DFT results

* amorphous In-Ga-Zn oxide (In:Ga:Zn = 1:2:1), O atom (bonded to 3 In and 1 Zn; 2.97 Å from the defect) at interstitial H (charge +1; as a hydroxyl; nearest metals Zn at 2.4 Å, Ga at 2.4 Å, In at 2.4 Å, Ga at 2.8 Å and In at 2.8 Å): HSE06 on r2SCAN geometries (remark: such values missed their lab check; a learned potential made the glass) quadrupole coupling C_Q of ¹⁷O -2.69 MHz
* bare Ru(0001) surface, inhibitor layer of (dimethylamino)dimethyl(3,3,3-trifluoropropyl)silane (bound by SiMe2(C2H4CF3)(NMe2) → SiC7H15NF3* + ½ H2), 1.57 nm² supercell: rev-vdW-DF2//r2SCAN+rVV10 (remark: r2SCAN+rVV10 missed its lab check on layers' densities and losses) saturation coverage (until sites run out or further molecules gain over 1.3 eV less than the first) 1.9 molecules per nm²
* primitive tetragonal LuRh4B4, r2SCAN lattice parameters and atomic positions: HSE06 + Boltzmann transport with a constant relaxation time (remark: the same calculation in r2SCAN missed its lab check on Hall coefficients for a constant mean free path) ordinary weak-field Hall coefficient at 295 K (negative if electron-like) (field along a) -1.09 ×10⁻¹⁰ m³/C, ordinary weak-field Hall coefficient at 295 K (negative if electron-like) (field along c) -2.96 ×10⁻¹⁰ m³/C, ordinary weak-field Hall coefficient at 295 K (negative if electron-like) (averaged over directions) -1.72 ×10⁻¹⁰ m³/C
* bare Rh(111), Cl atom (bonded to Si) of intact adsorbed SiCl2, coverage 1.01 per nm²: r2SCAN+rVV10 (remark: at best metastable, as a reacted form is lower) bond length Cl-Si 2.05 Å, height above the adsorbate-free surface's top heavy atom 3.6 Å
* tungstenite (tungsten(IV) sulfide) (space group P63/mmc, #194), sulfur vacancy adjacent to an interstitial hydrogen atom, 2H polytype, at the measured lattice, charge +1, atom: W with 1 H at 2.05 Å and 5 S at 2.39 to 2.40 Å, 2.0 Å from the defect: r2SCAN meta-GGA Bader charge of W (ground state) 1.30 e
* attack of HF in water that breaks the Si-Si bond of Si(SiH3)(SnH3)(OH)-SiH3 (a model cluster for SiGeSn), plus 3 explicit H2O, etchant conc. 1 M, proceeding associatively: r2SCAN-D4/SMD//B3LYP-D4 (remark: this method missed its lab check; the change with temperature is unreliable; a structure keeps a stray imaginary mode) log10 of the Eyring rate per bond in s⁻¹ (80 °C, 1 mol/L of etchant) -2.9
* m-zirconium oxide, lanthanum at the zirconium position, charge 0, spin 1/2, about C1 symmetry, nucleus: Zr with 7 O at 2.03 to 2.47 Å, 2.05 Å from the atom with the most spin: r2SCAN on HSE06 geometries (remark: a lower, rearranged state exists; the isotropic part is numerically unsure by about 3 MHz; the isotropic part lacks core polarization; in a test radical the isotropic part was over 25% off the all-electron value) isotropic ⁹¹Zr hyperfine coupling a 11.4 MHz
* amorphous oxide of Ga and Zn in the atomic ratio 1:1, O atom (bonded to 1 Ga and 3 Zn; 3.55 Å from the defect) at an O vacancy holding two H (charge +2; as one H on metal and a hydroxyl; the missing O was bonded to 2 Ga and 1 Zn; nearest metals Ga at 1.7 Å, Ga at 2.1 Å, Zn at 2.2 Å, Zn at 3.3 Å and Zn at 3.5 Å): r2SCAN meta-GGA (remark: not checked against measurements; a learned potential made the glass; without the cell's charged background, about 0.2 eV higher per unit of positive charge; with the core hole its sign may differ) initial-state O 1s binding-energy shift (relative to its element's mean in the defect-free film) 0.35 eV, initial-state O 1s binding-energy shift (relative to the same atom without the defect) -0.09 eV